TaNbW4Mo2 (P-4m2); LDA; average DOS within approximately ±0.2 eV of the Fermi level: 0.423 states/eV per atom
scandium zirconium nitride ScZr₂N₃ (P-3m1); AM05; average DOS within approximately ±0.2 eV of the Fermi level: 0.261 states/eV per atom
intermetallic Ca₂AuAl₇ (P4mm); r2SCAN; average DOS within approximately ±0.2 eV of the Fermi level: 0.221 states/eV per atom
ScTiCu4ZnAl (P4/mmm); HSE06; average DOS within approximately ±0.2 eV of the Fermi level: 0.266 states/eV per atom
SrGa2 (P6/mmm), on the lattice of LaGa2; r2SCAN+SOC; average DOS within approximately ±0.2 eV of the Fermi level: 0.467 states/eV per atom; ⟨v_F⟩: 4.981 10⁵ m/s
tantalum tungsten molybdenum arsenide TaW₂MoAs₄ (Pmm2); PBEsol; average DOS within approximately ±0.2 eV of the Fermi level: 0.517 states/eV per atom; Hill shear modulus: 113.5 GPa; aggregate Young's modulus Y (VRH): 287.6 GPa; Voigt-Reuss-Hill Poisson ratio ν_VRH: 0.267; longitudinal sound speed in the polycrystalline material: 5.423 km/s; speed of sound (shear waves, polycrystal): 3.058 km/s
intermetallic Y₂PtIn (P4/mmm); PBEsol; average DOS within approximately ±0.2 eV of the Fermi level: 0.618 states/eV per atom; Hill shear modulus: 30.48 GPa; aggregate Young's modulus Y (VRH): 81.51 GPa; single-crystal elastic constant C11: 128.6 GPa; single-crystal elastic constant C12: 63.51 GPa; single-crystal elastic constant C13: 73.29 GPa
palladium (Fm-3m), (110) biaxial strain, ε = +1.6%; WC; average DOS within approximately ±0.2 eV of the Fermi level: 2.287 states/eV per atom; ⟨v_F⟩: 2.870 10⁵ m/s; direction-averaged ω_p: 7.220 eV; directionally averaged resistivity–mean free path product: 4.258 10⁻¹⁶ Ω m²; vs experimental value: unstrained Pd (Fm-3m): plasma energy = 6.5 eV (crystalline, Drude fit)
NbW3VC5 (P3m1); PBEsol; average DOS within approximately ±0.2 eV of the Fermi level: 0.491 states/eV per atom; Hill shear modulus: 202.1 GPa; aggregate Young's modulus Y (VRH): 509.8 GPa; single-crystal elastic constant C11: 612.9 GPa; single-crystal elastic constant C12: 230.3 GPa; single-crystal elastic constant C13: 169.2 GPa
α-tin, uniaxially strained by +1.6% along [001]; r2SCAN; average DOS within approximately ±0.2 eV of the Fermi level: 0.034 states/eV per atom; E(ε) − E(0): 1.333 meV per atom; tension-positive uniaxial stress: 0.757 GPa
BaIrRhO6 (P312); PBEsol; average DOS within approximately ±0.2 eV of the Fermi level: 0.661 states/eV per atom; Hill shear modulus: 33.23 GPa; aggregate Young's modulus Y (VRH): 89.16 GPa; single-crystal elastic constant C11: 201.9 GPa; single-crystal elastic constant C12: 128.2 GPa; single-crystal elastic constant C13: 51.55 GPa
V4RhAu3 (I4/mmm); HSE06 (remark: doubtful: a missing or small moment may come from starting with too little spin, or none); average DOS within approximately ±0.2 eV of the Fermi level: 0.520 states/eV per atom